Calculated properties

Crystal & System & Method & Average effective coordination number of Cl & Mean bond length around Cl [Å] \\
\hline
antipolar ZrO2 (orthorhombic, Pbca, No. 61) with site occupancies of 6.25% Y (cation) and 3.12% Cl (anion) & 0 GPa, Zr30Y2O62Cl2 quasirandom supercell, single configuration & r2SCAN+rVV10 & 3.2 & 2.524 \\